First-principles data

Within r²SCAN+rVV10 with HSE06 band edges, the Fm-3m CaS(100)/I4/mmm Sr<sub>2</sub>TiO<sub>4</sub>(001) heterojunction is found to have a valence band offset ΔE<sub>v</sub> (positive if lower in the substrate) of 1.62 eV and a conduction band offset ΔE<sub>c</sub> (positive if lower in the substrate) of 1.48 eV. Within DFT-r2SCAN, SrLa5Ga5SiO18 [P3] is found to have a ρ of 6.98 g/cc, an energy above the convex hull of competing phases of 50 meV atom⁻¹ and an E<sub>coh</sub> of 6.03 eV per atom. Within r²SCAN+rVV10, monolayer HfS2 on Pt(100) (remark: the sheet didn't stay whole) is found to have an energy per unit area to separate the interface into unrelaxed slabs of 1.86 J/m², an out-of-plane spacing between the 2D layer and the electrode of 2.16 angstrom, a contact work function of 5.82 eV and a change in E<sub>vac</sub> after adding the 2D layer of -0.565 eV. Within r²SCAN+rVV10, P63/mmc Ru(0001) on Fm-3m Li2S(111) is found to have a smallest cross-interface atomic separation of 2.54 angstrom and an interface dipole potential of 2.83 eV. gahnite (zinc aluminate) was studied in DFT-HSE06, where its computed bandgap equals 5.99 eV. Within DFT-r2SCAN, the (110) surface plane of monoclinic Tl<sub>2</sub>Ge<sub>2</sub>O<sub>7</sub> [C2/m] is found to have an E<sub>surf</sub> of 0.71 J/m². F-43m GaAs(110) on Fd-3m ZnAl2O4(110) was studied in r²SCAN+rVV10 with HSE06 band edges, where its valence band offset ΔE<sub>v</sub> (positive if lower in the substrate) equals 3.46 eV and its conduction band offset ΔE<sub>c</sub> (positive if lower in the substrate) equals -1.27 eV. Within r²SCAN+rVV10 with HSE06 band edges, Fm-3m BaS(100) on F-43m SiC(110) is found to have a valence band offset ΔE<sub>v</sub> (positive if lower in the substrate) of -0.925 eV and a conduction band offset ΔE<sub>c</sub> (positive if lower in the substrate) of -0.0838 eV. the Fm-3m Na<sub>2</sub>Se(111)/R-3m NiBr<sub>2</sub>(0001) heterojunction was studied in r²SCAN+rVV10 with HSE06 band edges, where its valence band offset ΔE<sub>v</sub> (positive if lower in the substrate) equals 1.87 eV and its conduction band offset ΔE<sub>c</sub> (positive if lower in the substrate) equals 1.54 eV. a Fd-3m ZrMo<sub>2</sub>(110)/Fm-3m CdF<sub>2</sub>(110) stack was studied in r²SCAN+rVV10 (remark: this method failed a lab check: work of separation), where its ideal work of separation (W<sub>sep</sub>) equals 3.09 J/m². Within r²SCAN+rVV10, a R-3m PtCoO<sub>2</sub>(01-12)/P6<sub>3</sub>mc GaN(0001)B stack, lattice match 2 is found to have a smallest cross-interface atomic separation of 1.93 angstrom and an interface dipole potential of -1.27 eV. the Fm-3m KF(100)/F-43m BeSe(110) heterojunction was studied in r²SCAN+rVV10 with HSE06 band edges, where its valence band offset ΔE<sub>v</sub> (positive if lower in the substrate) equals -1.52 eV and its conduction band offset ΔE<sub>c</sub> (positive if lower in the substrate) equals 3.54 eV. Within DFT-PBEsol, the (0001) surface of MgHf2Ti2Hg4B4 [P-3m1] is found to have an E<sub>vac</sub> − E<sub>F</sub> of 4.74 eV. Within r²SCAN+rVV10 with HSE06 band edges, Aem2 Ta<sub>3</sub>S<sub>2</sub>(010) on a Fm-3m LiBr(110) substrate, lattice match 2 (remark: this method failed a lab check: a barrier's change between two metals on one substrate) is found to have an electron injection barrier of 3.80 eV and a hole injection barrier of 2.33 eV. Gd/BAs(001) was studied in r²SCAN with HSE06 band edges (remark: this method failed a lab check: a barrier's change between two contacts on one III–V crystal; this method failed a lab check: a barrier's change between two nitrides or other such compounds on Si or Ge; 4f levels left out), where its electron injection barrier equals 1.18 eV and its hole injection barrier equals 0.583 eV. Within r²SCAN+rVV10, a Fm-3m NbC(100)/Pnma PtGe(001) stack is found to have an ideal work of separation (W<sub>sep</sub>) of 1.68 J/m², a smallest cross-interface atomic separation of 2.02 angstrom and a contact potential difference (CPD) of -1.10 eV.